DFT results

PBE gives Pb₂Sn₂S₂TeSe (space group Pmm2, orthorhombic) (1:1 superlattice) a mean bond length at the Se site for 6-fold coordination of 3.060 angstrom.

PBEsol predicts that In₂BiSbSe₄ (space group C2/m, monoclinic) has a mean bond length at the Se site for 6-fold coordination of 2.987 angstrom.